Simulation summary

When orthorhombic NaGaSi$_2$O$_6$ in #61 is calculated with HSE06, the theoretical smallest direct band-gap energy E$_g$,dir is 6.43 eV.